Computed values

Compound & Symmetry & Case & Functional & Quadrupolar coupling constant C$_Q$ of ¹¹⁵In [MHz] & Voronoi spin population of the atom [electrons] \\
\hline
bixbyite In2O3 & Ia-3 & Ru on In's site, charge +1, spin 1, on the In site with 6 O at a mean 2.18 Å, about Ci symmetry, nucleus: In with 6 O at 2.11 to 2.22 Å, 3.83 Å from the atom with the most spin, mean of 2 alike & PBEsol on HSE06 geometries & -135 & 0.004 \\